DFT results

Task: estimate the r2SCAN result for a slab model of the (001) surface of FeZr2Sc (about 8 Å thick (on the ordered crystal's own axes)).
Answer: work function 3.69 eV

Task: estimate the PBEsol result for Fe on the Mn site in a sheet of CoMn2O6 (16.7% Fe) (remark: not the ground state; doubtful: the cells may be in different spin or electronic states, so their differences needn't come from the stated change).
Answer: work function 7.39 eV